DFT results

CHGNet 0.3.0 (machine-learned potential) predicts that ordered In$_{0.5}$Ga$_{0.5}$P$_{0.5}$As$_{0.5}$ (R3m) (-1.5% (0001) biaxial strain) has a mean atomic volume of 24.5 Å³ per atom.
MACE-MPA-0 (machine-learned potential) gives Z phase (TaCrN) (ε$_{biax}$ = +1% in the (100) plane, all other strains zero) a lowest Γ-point phonon frequency excluding acoustic modes (imaginary reported as negative) of 72.06 1/cm.
DFT-r2SCAN predicts that Ag$_{2}$GaBS$_{4}$ (I$\bar{4}$) has a hole effective mass (harmonic mean over directions) of 0.843 m0, a modulus of rigidity (Hill average) of 20.54 GPa, an aggregate Young's modulus Y (VRH) of 56.83 GPa, an elastic constant C$_{11}$ of 110.5 GPa and an elastic constant C$_{12}$ of 70.05 GPa.
PBE0 predicts that Cs$_{2}$Ga$_{2}$As$_{2}$O (C2/m) (+2.25% [100]/[010] shear strain) (remark: without LO-TO splitting) has a maximum zone-center phonon frequency (no LO-TO splitting) of 650 1/cm.
DFT-r2SCAN predicts that K$_{2}$HOCl (P2$_{1}$/m) (-1% [001] uniaxial strain) (remark: without LO-TO splitting) has a maximum zone-center phonon frequency (no LO-TO splitting) of 3777 1/cm.
DFT-PBEsol gives LiRu$_{2}$Si (Fm$\bar{3}$m) a mass per unit volume of 8.306 g/cc, a nearest-neighbor distance averaged over all atoms of 2.488 angstrom, a cell parameter a of 5.745 angstrom and an average distance from the Ru site to its 8 nearest neighbors of 2.488 angstrom.
DFT-PBEsol predicts that TiRhPdCu (Pmmm) (lattice fixed to that of ZrRhPdCu) has an electronic DOS in a window of about ±0.2 eV centered on the Fermi energy of 0.326 states/eV per atom and an average v$_{F}$ of 2.871 10⁵ m/s.
DFT-r2SCAN predicts that ordered Mg$_{0.5}$Cd$_{0.25}$Zn$_{0.25}$O (P$\bar{4}$m2) (+0.5% [001] uniaxial strain) has an ε$_{s}$ of 7.5.
DFT-HSE06 gives RbAg$_{3}$Mg$_{4}$Sb$_{4}$ (I4mm) an electronic DOS in a window of about ±0.4 eV centered on the Fermi energy of 0.167 states/eV per atom.
SG4 predicts that Zn$_{2}$ZrN$_{2}$ (P$\bar{3}$m1) (lattice fixed to that of Mg$_{2}$ZrN$_{2}$) (remark: without LO-TO splitting) has a maximum zone-center phonon frequency (no LO-TO splitting) of 490 1/cm.
DFT-HSE06 predicts that Pb2GeSn (Pmm2) has a formation energy of 0.21 eV per atom.
DFT-r2SCAN predicts that KNa$_{2}$PO$_{3}$S (Cm) (-1% (001) biaxial strain) has a mean atomic volume of 16.2 Å³ per atom.
DFT-PBEsol gives AgAu$_{2}$TeSe$_{3}$I (Cm) (remark: without LO-TO splitting) a maximum zone-center phonon frequency (no LO-TO splitting) of 213 1/cm.
DFT-PBEsol predicts that calcium silicon nitride (I$\bar{4}$2d) has a θ$_{D}$ from elastic constants of 698.2 K.
WC gives WV$_{2}$B$_{6}$ (P6/mmm) a formation energy of -0.56 eV per atom.
HISS gives CdB$_{2}$ZrS$_{3}$O$_{3}$ (P1) an incompressibility of 36 GPa.
DFT-PBEsol gives YAuGe (P6$_{3}$mc) a lowest Γ-point phonon frequency excluding acoustic modes (imaginary reported as negative) of 71.39 1/cm.
r2SCAN+rVV10 gives BaGeN$_{2}$ (P4/nmm) an electronic DOS in a window of about ±0.2 eV centered on the Fermi energy of 0.234 states/eV per atom.
LDA+SOC gives Ni$_{2}$AuIn (P4/mmm) an electronic DOS in a window of about ±0.2 eV centered on the Fermi energy of 0.334 states/eV per atom.
DFT-PBEsol predicts that Au$_{2}$CdSiS$_{3}$Te (Cm) (remark: doubtful: it relaxed to a cell whose proportions differ from the given one's by over 8%) has a modulus of rigidity (Hill average) of 14.13 GPa, an aggregate Young's modulus Y (VRH) of 38.46 GPa, a Voigt-Reuss-Hill Poisson ratio ν$_{VRH}$ of 0.361, a longitudinal wave velocity of the polycrystalline aggregate of 3.063 km s⁻¹ and a v$_{t}$ (polycrystal) of 1.429 km s⁻¹.
DFT-r2SCAN predicts that ScAgS$_{2}$ (P$\bar{4}$2$_{1}$m) has a formation energy of -1.39 eV per atom.
DFT-HSE06 predicts that vanadium monoselenide (P6$_{3}$/mmc) (-2% [0001] uniaxial strain) (remark: not the ground state; doubtful) has a calculated band gap of 1.01 eV.
r2SCAN+D3(BJ)-ATM predicts that ZrSe5 (Cmcm) (-2.4% uniaxial strain along [001]) has a mean atomic volume of 26.1 Å³ per atom.
DFT-PBEsol predicts that RbSr$_{2}$TaO$_{5}$ (Immm) has an incompressibility of 105 GPa.